SrSc5In3 (space group P6_3/mcm, No. 193) by r2SCAN meta-GGA => number of electrons in occupied 3d states per Sc atom 1.8, occupied Sc 3d band centre relative to E_F -1.15 eV, number of electrons in occupied 5s states per In atom 1.3, occupied In 5s band centre relative to E_F -5.71 eV, number of electrons in occupied 5p states per In atom 3.0, occupied In 5p band centre relative to E_F -1.69 eV